{"compound": "cyclo[CCHCHCHCH] adsorbed on Al-terminated Ni2Al3(10-11)", "method": "rev-vdW-DF2", "minimum adsorbate–surface C–Al distance [Å]": 1.99, "d_max(C-C) within the adsorbate [Å]": 1.45, "longest carbon-hydrogen bond length in the adsorbate [Å]": 1.10}
{"compound": "CH3 adsorbed on Al/Ni-terminated NiAl(110) precovered with 3.2 CH2CHCH2 per nm²", "system": "0.94 nm² cell", "method": "rev-vdW-DF2", "minimum adsorbate–surface C–Al distance [Å]": 2.19, "minimum adsorbate–surface C–Ni distance [Å]": 2.27, "length of the C–H bond in the adsorbed state [Å]": 1.11}
{"compound": "CH adsorbed on the Al-terminated Al3Ti(110) surface pre-covered by 10.7 C nm⁻²", "system": "1.4 nm² cell", "method": "rev-vdW-DF2", "remark": "the surface itself rearranges; the layer rearranges into a lower form than its reference; an adsorbed state may be short-lived; the layer has a lower arrangement that the search missed; may include a further rebuilding of the surface", "minimum adsorbate–surface C–Al distance [Å]": 2.06, "minimum adsorbate–surface C–Ti distance [Å]": 2.11, "length of the C–H bond in the adsorbed state [Å]": 1.10}
{"compound": "CHNH on Al-terminated D0₂₃-ZrAl3(110)", "method": "rev-vdW-DF2", "minimum adsorbate–surface C–Al distance [Å]": 1.96, "minimum adsorbate–surface C–Zr distance [Å]": 2.56, "minimum adsorbate–surface N–Al distance [Å]": 1.91, "minimum adsorbate–surface N–Zr distance [Å]": 2.50, "length of the C–H bond in the adsorbed state [Å]": 1.10, "length of the C–N bond in the adsorbed state [Å]": 1.37}
{"compound": "CH3C(CH2)NH2 on Al/Cu-terminated θ-CuAl2(101)", "method": "rev-vdW-DF2", "minimum adsorbate–surface C–Al distance [Å]": 2.19, "d_max(C-C) within the adsorbate [Å]": 1.49, "length of the C–N bond in the adsorbed state [Å]": 1.34}
{"compound": "HCN adsorbed on (110)-oriented, Al/Ir-terminated IrAl after predeposition of 15.6 Al atoms per nm²", "system": "1.02 nm² cell", "method": "rev-vdW-DF2", "minimum adsorbate–surface C–Al distance [Å]": 1.99, "minimum adsorbate–surface N–Al distance [Å]": 1.84, "length of the C–H bond in the adsorbed state [Å]": 1.10, "length of the C–N bond in the adsorbed state [Å]": 1.55}